Simulation summary

HSE06 predicts that the (001) surface of PrMoO4Br (P-1) (ending in Br over O, from the bulk band edges) (remark: 4f levels left out) has an ionization energy of 8.12 eV.